DFT results

| crystal | symmetry | functional | longitudinal sound velocity v$_l$ (polycrystalline) [km s⁻¹] | transverse sound velocity v$_t$ of the polycrystalline aggregate [km s⁻¹] | Debye characteristic temperature from elastic data [K] |
|---|---|---|---|---|---|
| Ca$_4$Cu$_3$AuGa$_2$ | No. 8 | GGA-PBEsol | 4.193 | 2.260 | 274.0 |